When F-decorated Σ3 (112)[1-10] coherent twin boundary of bcc Mo (with 1.37 solute atoms per square nanometre) is calculated with DFT-r2SCAN (remark: this method missed its lab check), the segregation energy from its most stable site in bulk Mo (negative if bound) (most stable site) is -0.98 eV.